Simulation summary

Formula & Symmetry & Case & Theory & Ionization energy [eV] \\
\hline
Ga2O3 & Ia-3 & (111) surface & DFT-r2SCAN & 7.18 \\